DFT results

r2SCAN+rVV10 predicts that EuYO₂(OH)₂ (space group #11) (remark: the magnetic order is undecided) has a net spin moment of 0.75 μB per atom.
r²SCAN gives BaRh₃Pb₂ (space group #183) a net spin moment of 0.00 μB per atom.
r2SCAN+U+rVV10 gives tavorite-type Fe(SO4)(OH) (space group C2/c) a net spin moment of 0.00 μB per atom.
r²SCAN gives LiAlS₂ (space group #216) a net spin moment of 0.00 μB per atom.
r2SCAN+rVV10 predicts that Cs₂GeI₄Br₂ (space group #44) has a net spin moment of 0.00 μB per atom.
r²SCAN predicts that Gd₂CO (space group #166) has a net spin moment of 3.50 μB per atom.
r²SCAN gives LaRh2Ge2 (space group I4/mmm) a net spin moment of 0.00 μB per atom.
r2SCAN+rVV10 gives Cs4AgCl3 (space group Pm-3m) a net spin moment of 0.00 μB per atom.
r²SCAN gives Mn₃Ni₈Cu₂Ga₃ (space group #47) a net spin moment of 0.90 μB per atom.
GGA-PBE predicts that LuRu₃B₂ (space group #191) has a net spin moment of 0.00 μB per atom.
r2SCAN+rVV10 predicts that Na2LiCuS2 (space group P-42m) has a net spin moment of 0.00 μB per atom.
r²SCAN gives KMn₄P₃ (space group #123) a net spin moment of 0.00 μB per atom.
Experimentally, CrAs (zincblende, F-43m) has a saturation moment per atom of 1.5 μB (film, 300 K, epitaxial on GaAs(001), field in plane, SQUID magnetometry). r²SCAN gives CrAs (space group P63/mmc) a net spin moment of 0.00 μB per atom.
r²SCAN predicts that Zr₂Al (space group #70) has a net spin moment of 0.00 μB per atom.
r2SCAN+rVV10 gives chalcopyrite MgSnAs2 (space group I-42d) a net spin moment of 0.00 μB per atom.
GGA-PBE gives Na2Cu4S3 (space group C2/m) a net spin moment of 0.00 μB per atom.